Calculated properties

Task: estimate the DFT (PBE) result for a (100)-oriented PtNi5 surface (No. 65) (5.4-Å-thick slab).
Answer: γ_surf 2.12 J m-2

Task: estimate the DFT (PBE) result for the (100) surface of orthorhombic PtSi (Pnma) (8.4 Å film) (remark: doubtful: it includes the strain energy of another functional's geometry).
Answer: γ_surf 1.53 J m-2

Q: What does CHGNet 0.3.0 (machine-learned potential) give for a (100)-oriented alpha-cristobalite silicon dioxide surface (7.6-Å-thick slab)?
A: The γ_surf is 0.42 J m-2.
As measured, SiO2 (amorphous) has a mean surface energy of 0.259 J/m² (296 K, heat of solution).

Q: What does PET-OMat-S (machine-learned potential) give for a (110)-oriented TiCo surface (No. 221) (4.1-Å-thick slab)?
A: The γ_surf is 1.71 J m-2.